{"formula": "TeSe₅", "sg": "P1, no. 1", "case": "neutral Te self-interstitial, tellurium-rich, 30 atoms/cell", "xc": "DFT-PBEsol", "E_form [eV]": 2.00}